Simulation summary

InGa₃Al₂P₆ in No. 5, (100) surface, 11.7-Å-thick slab / N12-SX / ionization potential: 5.87 eV
GaSi₂GeC₃N in No. 6 / GGA-PBEsol / me*: 0.45 mₑ
VPdS₂ in No. 187, (112̄0) surface, 9.2-Å-thick slab / GGA-PBEsol / surface energy per unit area: 1.21 J m-2
ordered SnS₀.₂₅Se₁.₇₅ in No. 8, free-standing 2D crystal, 1 monolayer / rVV10 (remark: doubtful) / me*: 0.34 mₑ
Cr₆InSi in No. 200 / r²SCAN / cell parameter a: 4.639 Å
β-MoSi₂ / PBEsol+DMFT / maximum long-time d-shell magnetic moment in the paramagnetic phase: 0.000 μ_B / max. instantaneous d moment: 1.678 μ_B
GaAl2P3 in C2221 / HSE / formation energy from the elements: -0.66 eV per atom
Ta₅Nb₄Pd in No. 123 / optPBE-vdW (remark: doubtful: it includes the strain energy of another functional's geometry) / formation energy from the elements: -0.06 eV per atom
Ta₃WMo₂, (100) thin film, approximately 9 Å thick, indexed in the ordered unit cell, with Cr on the outermost Mo sites / HSE / WF: 4.76 eV
SrSnS₂ in No. 31, (100) surface, 8.3-Å-thick slab / HSE / calculated band gap Eg: 1.88 eV
ZrNb₃N₄ in No. 187, neutral Zr on the Nb site (ZrNb) (site 1 of 2), 32-atom simulation cell, with respect to the elemental phases / r2SCAN+SOC / ΔEf: -1.06 eV
Ag₂TeI₆ in No. 148 / HSE06+D3 / me*: 1.40 mₑ
AgZnInSe₃ in No. 8, (010) surface, 6.2-Å-thick slab / r2SCAN+D3(BJ)-ATM (remark: doubtful: it includes the strain energy of another functional's geometry) / surface energy per unit area: 0.48 J m-2
In4Ga3As2Sb5 in P1, neutral Sb-on-Ga antisite (next to 3 As and 3 Sb), 28-atom cell / HSE / DOS near EF (about ±0.4 eV): 0.424 states/eV per atom
SrCu₁₂ in No. 12, neutral native Cu interstitial (Cuᵢ), 26-site supercell / r²SCAN / DOS near EF (about ±0.4 eV): 0.310 states/eV per atom
ScAgGa in No. 189, (101̄0) surface, 19.2-Å-thick slab / mBEEF (remark: doubtful: it includes the strain energy of another functional's geometry) / surface energy per unit area: 1.40 J m-2